Calculated properties

We ran r2SCAN meta-GGA on SnSi2 [Pmna] (+3% uniaxial strain along [010], other dimensions held) and found that its mean distance to the nearest neighbour is 2.473 Å, its shortest distance from Sn to its first shell of neighbours is 2.630 Å and its longest distance from Sn to its first shell of neighbours is 2.858 Å.
When C₁₀H₁₂N₂ [P2₁/c] is calculated with r2SCAN+rVV10, the calculated band gap is 4.20 eV.
When MoS₄V [R3m] is calculated with rev-vdW-DF2, the lattice constant a is 3.168 Å, the lattice constant c is 35.82 Å, the density is 4.403 g/cm³ and the mean distance to the nearest neighbour is 2.379 Å.
When TiMo5 [Cmmm] (on the lattice of HfMo5) is calculated with PET-OMat-S (machine-learned potential), the bulk modulus is 186 GPa.
When Al₂Ge₃Zr₅ [R-3m] is calculated with PET-OMat-S (machine-learned potential) (remark: without LO-TO splitting), the top optical phonon is 295 cm-1.
When B₂Mn₅ [C2/c] (+3% uniaxial strain along [010]) is calculated with DFT-LDA (remark: doubtful), the net moment is 0.27 μB/atom.
We ran MEAM (force field) on Pd₅Ti₃ [P4/mmm] (at 5 GPa) and found that its volume is 14.8 Å³/atom.
We ran WC on Ni3In [Pm-3m] and found that its net moment is 0.13 μB/atom.
When LaLi₂Rh [Cmcm] is calculated with PET-MAD-S 1.6 (machine-learned potential) (remark: without LO-TO splitting), the top optical phonon is 379 cm-1.
We ran r2SCAN meta-GGA on CuGeLa [P-6m2] (-0.75% biaxial strain in the (0001) plane) and found that its volume is 21.8 Å³/atom.
We ran MACE-MPA-0 (machine-learned potential) on AgMnTe₂Tl [F222] (at 0.5 GPa) and found that its volume is 28.9 Å³/atom.
When Co₃CuW₂ [R-3m] (on the lattice of Nb2Co3Cu) is calculated with AM05, the density of states within about 0.2 eV of the Fermi level is 1.472 states/eV per atom, the spin polarisation near the Fermi level is -22.02 % and the largest spin moment on one atom is 0.537 μB.